Calculated properties

With r2SCAN, we obtain for a (001)-oriented surface of AgAl(SO4)2 (C2/m) (terminated by a half layer of Ag over O, from the bulk band edges) a VBM depth below vacuum of 5.83 eV.